Calculated properties

cobalt metal (P6₃/mmc, no. 194), freestanding 2.98 nm thick membrane with (101̄0) surface orientation, made, 28 atomic layers, both faces Co-terminated and cut 0.71 Å above the next layer, 300 K, current along [1-210], by projection on atomic spheres / GGA-PBEsol (remark: a lower magnetic state may have been missed) / fraction of the ballistic conductance carried by layer 7 from the top: 3.4 % / fraction of the ballistic conductance carried by layer 8 from the top: 3.6 % / fraction of the ballistic conductance carried by layer 9 from the top: 3.5 % / fraction of the ballistic conductance carried by layer 10 from the top: 3.5 % / fraction of the ballistic conductance carried by layer 11 from the top: 3.5 % / fraction of the ballistic conductance carried by layer 12 from the top: 3.6 %
Cu₂Al₃ (P3̄m1, no. 164), freestanding 0.43 nm thick membrane with (101̄0) surface orientation, made, 4 atomic layers, both faces Al-terminated, 300 K, current along [1-210], by projection on atomic spheres / r²SCAN / relative contribution of atomic layer 1 from the top (aluminum) to the ballistic conductance: 16.5 % / relative contribution of atomic layer 2 from the top (aluminum and copper) to the ballistic conductance: 33.5 %
Ru (P63/mmc), free-standing 1.17 nm thick (10-10) film, 10 atomic layers, both faces Ru-terminated and cut 0.78 Å above the next layer, with 8.7 Cl atoms/nm² adsorbed in an ordered layer on the top face, 300 K, current along [1-210], by projection on atomic spheres / r²SCAN (remark: magnetic here, unlike the bulk, perhaps spuriously; functionals differ widely on its moments; the adsorbed atoms are so close that they probably repel and overlap) / ballistic conductance fraction on the Cl adatoms: 1.8 % / fraction of the ballistic conductance carried by layer 1 from the top: 13.8 % / fraction of the ballistic conductance carried by layer 2 from the top: 12.7 % / fraction of the ballistic conductance carried by layer 3 from the top: 7.9 % / fraction of the ballistic conductance carried by layer 4 from the top: 7.7 % / fraction of the ballistic conductance carried by layer 5 from the top: 9.0 %
tantalum monophosphide (I4₁md, no. 109), freestanding 1.14 nm thick membrane with (001) surface orientation, made, 8 atomic layers, unlike faces with the top one Ta-terminated, with 9 Cl atoms/nm² adsorbed in an ordered layer on the top face, 300 K, current along the more conductive in-plane <100> axis, by projection on atomic spheres / r²SCAN / ballistic conductance fraction on the Cl adatoms: 3.0 % / relative contribution of atomic layer 1 from the top (tantalum) to the ballistic conductance: 43.1 % / relative contribution of atomic layer 2 from the top (phosphorus) to the ballistic conductance: 1.2 % / relative contribution of atomic layer 3 from the top (tantalum) to the ballistic conductance: 16.0 % / relative contribution of atomic layer 4 from the top (phosphorus) to the ballistic conductance: 1.7 % / relative contribution of atomic layer 5 from the top (tantalum) to the ballistic conductance: 12.2 %